DFT results

Crystal; System; Functional; Remark; Result
β-Si3N4 (0001) surface with NH2 and NH densities of 6.0 and 6.0 nm⁻², respectively; "reaction N-H* + N-HfCl3* → (N)2HfCl2* + HCl (later ligand exchange; following N-H* + HfCl4 → N-HfCl3* + HCl; the grafted Hf is bonded to one N and three NH2 of the surface), 1.50 nm² cell"; RPBE//r²SCAN+rVV10; r2SCAN+rVV10 missed its lab check on barriers; "Ea 0.95 eV; energy barrier of the reverse surface reaction, from adsorbed products 0.16 eV; overall activation energy, largest rise from any state to a later one, with desorption included 0.95 eV"
Si(100)-(2×1) passivated with one H per dimer atom (two per dimer); etch step (*Si)2(*SiH)SiH + CF2(g) → (*Si)(*SiH)SiH-CF2-*Si (CF2 inserting into the Si-Si back bond), 1.18 nm² cell; rev-vdW-DF2//r²SCAN+rVV10; r2SCAN+rVV10 missed its lab check on barriers; "activation energy from the adsorbed state 0.16 eV; ETS relative to the separated reactants 0.00 eV; Ea,rev 1.68 eV; overall activation barrier (maximum energy increase from any state to a subsequent one) 0.16 eV"
hydroxylated α-Al2O3(0001), with 15.3 bridging OH per nm²; reaction OH* + EtSH → SEt* + H2O (surface group's replacement), 1.37 nm² cell; r²SCAN+rVV10; "not checked against measurements; a lower path may exist; the product isn't quite the equation's"; "activation energy from the adsorbed state 2.72 eV; TS energy vs. separated reactants 2.19 eV; energy barrier of the reverse surface reaction, from adsorbed products 0.67 eV; overall activation energy, largest rise from any state to a later one, with desorption included 3.06 eV"
methylated amorphous SiO2 with 2.8 Si-CH3/nm² and 1.4 OH/nm² (model of SiOCH); "reaction O-[C3H9Si]* + Ir(acac)3 → O-Ir(acac)2* + [C3H9Si]acac (Ir(acac)3 = tris(acetylacetonato)iridium) at a full inhibitor layer of (dimethylamino)trimethylsilane (bound by SiMe3(NMe2) + H* → SiC3H9* + C2H7N; 0.7 per nm²), 1.45 nm² cell"; rev-vdW-DF2//r²SCAN+rVV10; "not checked against measurements; crowded by its periodic images; from a constrained structure, not a true saddle; one patch of a glass that a learned potential made; the slab may have a lower form"; activation barrier from the adsorbed state 4.21 eV
clean Si(001)-2×1 at an in-plane strain of −3.0%; reaction C (adatom) + Si (top layer) → C (top layer) + Si (adatom) (an adatom's exchange into the top layer), 2.22 nm² cell; r²SCAN+rVV10; not checked against measurements; "Ea 1.12 eV; reverse reaction barrier 1.62 eV"
Si0.5Ge0.5(100)-(2×1) with one Cl per dimer atom; "etch step (*Si)GeCl3 + *Si-Cl → *Si-*Si + GeCl4(g), where the two that stay were already bonded before the step (GeCl4 leaving, with a neighbour's Cl; once the site has reacted with 2 Cl2), at a site where one Ge atom starts bonded to Cl at 2.17, Cl at 2.17, Cl at 2.17, Si at 2.52 Å, 1.22 nm² cell"; RPBE//r²SCAN+rVV10; "r2SCAN+rVV10 missed its lab check on barriers; a lower path may exist; includes the strain of a crowded layer; one random arrangement of the alloy"; "Ea -1.16 eV; transition-state energy relative to the adsorbed products 0.45 eV; overall energy barrier, desorption included (largest energy rise from any state to any later state) 0.00 eV"
Ge(001)-(2×1), bare except at the reaction site; reaction Br* + H* → HBr(g) (recombinative desorption) at neighbouring atoms of two dimers in one row (Ge-Br and Ge-H), 2.56 nm² cell; HSE06-D3(BJ)//r²SCAN+rVV10; "r2SCAN+rVV10 missed its lab check on barriers; no saddle was found"; Ea 1.94 eV
non-crystalline InGaZnO4 with 6.9 surface OH per nm²; "reaction O-Zr(NEtMe)3* + H2O → O-Zr(NEtMe)2(OH)* + HNEtMe (co-reactant's ligand exchange; following O-H* + Zr(NEtMe)4 → O-Zr(NEtMe)3* + HNEtMe; the grafted Zr is bonded to one O and one OH of the surface), 1.16 nm² cell"; RPBE//r²SCAN+rVV10; "r2SCAN+rVV10 missed its lab check on barriers; a barrierless path may exist; a lower path may exist; one patch of a glass that a learned potential made"; "activation energy from the adsorbed state 0.24 eV; TS energy vs. separated reactants 0.78 eV; energy barrier of the reverse surface reaction, from adsorbed products 1.33 eV; overall activation energy, largest rise from any state to a later one, with desorption included 0.78 eV"
amorphous ZrSiO4; reaction Si-O + H2O → Si-OH + H-O of one molecule with one Si-O bond, at one 1.62 Å bond picked for a low product, with the attacked Si bonded to 4 O, and the leaving O to 1 Si and 2 Zr at angles of 90° and 171° to the bond; rev-vdW-DF2 on r²SCAN+rVV10 geometries; "barely checked against measurements; a learned potential made the glass; other bonds change too; probably about 0.2 eV too low, to judge by coupled cluster on molecules; the search is unsure in glasses with a metal; includes the molecule's move from another atom, where it may react more easily; the attacked bond doesn't fully break; a higher saddle may lie on the way"; energy barrier relative to the most stable pre-reaction complex at the bond 0.89 eV
bare W(110); reaction acetone → C3H5O* + H* (by C-H scission), 1.13 nm² cell; rev-vdW-DF2//r²SCAN+rVV10; "r2SCAN+rVV10 missed its lab check on barriers; the adsorbed molecule has a nearly broken bond"; activation barrier from the adsorbed state 0.47 eV
clean Cu(110); reaction H2 → H* + H*, 1.08 nm² cell; RPBE//r²SCAN+rVV10; r2SCAN+rVV10 missed its lab check on barriers; "activation barrier from the adsorbed state 0.55 eV; apparent activation energy relative to the separated reactants 0.74 eV"
non-crystalline HfO2 with 6.7 surface OH groups per square nanometer; reaction O-H* + SiMe(NMe2)3 → O-SiMe(NMe2)2* + HNMe2 (SiMe(NMe2)3 = tris(dimethylamino)(methyl)silane), 1.19 nm² cell; rev-vdW-DF2//r²SCAN+rVV10; "r2SCAN+rVV10 missed its lab check on barriers; one patch of a glass that a learned potential made"; "activation barrier from the adsorbed state 1.08 eV; apparent activation energy relative to the separated reactants 0.04 eV"
non-crystalline Ta2O5 with 4.7 surface OH groups per square nanometer; "reaction HfCp(OMe)3 → HfC8H14O3(H)* (in which the surface's O-H bond parts, with what it took from the surface in brackets; HfCp(OMe)3 = (cyclopentadienyl)trimethoxohafnium), 1.27 nm² cell"; rev-vdW-DF2//r²SCAN+rVV10; "r2SCAN+rVV10 missed its lab check on barriers; from a constrained structure, not a true saddle; includes a rearrangement of the surface; one patch of a glass that a learned potential made; the slab has a lower form"; activation barrier from the adsorbed state -0.03 eV
Re(0001) with 8.6 F per nm² on its terrace; etch step *ReF5 + *F → ReF6(g) (the Re is an adatom, and takes F from the terrace), 1.05 nm² cell; RPBE//r²SCAN+rVV10; not checked against measurements; "Ea 1.38 eV; transition-state energy relative to the adsorbed products 0.02 eV"
clean TiN(100) surface; "reaction MoCl5 → MoCl4* + Cl* at a full inhibitor layer of pivalic acid (bound by tBuCOOH → C5H9O2* + ½ H2; 3.9 per nm²), less one molecule per cell,, 1.78 nm² cell"; r²SCAN+rVV10; "not checked against measurements; the adsorbed precursor is ionized, so this holds only at about one per cell"; activation barrier from the adsorbed state 0.31 eV
Si36N22C28H54 model of a-SiCN:H at 39 at% H; reaction Si-N + HBr → Si-Br + H-N of one molecule with one Si-N bond, at one 1.76 Å bond picked for a low transition state, with the attacked Si bonded to 1 H, 1 N and 2 C, and the leaving N to 3 Si at angles of 112° and 128° to the bond; r²SCAN on r²SCAN+rVV10 geometries; "barely checked against measurements; the glass is a bond-switching model; probably about 0.2 eV too low, to judge by coupled cluster on molecules; the molecule is no longer intact at the start; a higher saddle may lie on the way"; energy barrier relative to the most stable pre-reaction complex at the bond 0.77 eV
Cu2O(100) model of the Cu native oxide, with 5.6 bridging OH sites per nm²; "reaction O-[C3H9Si]* + MoCl5 → O-MoCl4* + [C3H9Si]Cl at a full inhibitor layer of (dimethylamino)trimethylsilane (bound by SiMe3(NMe2) + H* → SiC3H9* + C2H7N; 2.8 per nm²), 1.43 nm² cell"; rev-vdW-DF2//r²SCAN+rVV10; "not checked against measurements; an unconfirmed saddle; its electronic state is in doubt; the adsorbed precursor is ionized, so this holds only at about one per cell"; activation barrier from the adsorbed state 3.03 eV
clean Mo(110); "reaction BuSH → SBu* + H* (by S-H scission; BuSH = butanethiol), 1.12 nm² cell"; RPBE//r²SCAN+rVV10; r2SCAN+rVV10 missed its lab check on barriers; "activation barrier from the adsorbed state 0.15 eV; apparent activation energy relative to the separated reactants -0.58 eV"